Simulation summary

Q: What does r2SCAN meta-GGA give for K3MoO3F3 (R3)?
A: The average electron effective mass is 3.08 mₑ.